Calculated properties

DD-RSH-CAM gives CdZnS₂ (No. 115) a computed widest band gap in the vicinity of the Fermi level of 3.081 eV and a computed energy gap between occupied and unoccupied states of 3.081 eV.
r²SCAN+D3(BJ)-ATM gives the (10-11) facet of ilmenite-type ZnSnO₃ (t_film = 17.5 Å) an E_vac − E_CBM of 5.15 eV.
r²SCAN predicts that Pb substituting for Bi (site 2 of 4) in La4Ni3Bi8 (P-4m2) (1 in 16) has a lattice constant a of 4.579 Å, a c-axis length of 19.97 Å, a doped-site bond distance d_avg, averaged over the 8 nearest neighbours of 3.393 Å and a change in average atomic volume of -0.076 %.
GGA-PBEsol gives gold replacing platinum (site 1 of 4) in Pt₉ZnIn₂ (No. 123) (1 in every 18 substituted) a DOS within ~0.4 eV of E_F of 0.695 states/eV per atom.